Bi2K5Sb2 (C2/m) by r²SCAN+rVV10 => plasma frequency along a 0.54 eV, plasma frequency along b 1.87 eV, plasma frequency along c 0.72 eV, highest plasma frequency of any direction 1.87 eV
Al3Pd2Sc (P6/mmm) by r2SCAN => net moment 0.0 μB per atom